{"compound": "interstitial hydrogen in amorphous SnO2", "system": "defect charge -1, Sn–H bond of 1.70 Å, H to nearest O 2.11 Å", "method": "r²SCAN", "remark": "a learned potential made the glass; this method's wavenumbers just missed their lab check", "highest harmonic wavenumber of H [cm-1]": 1924, "Bader charge of H [e]": -0.30}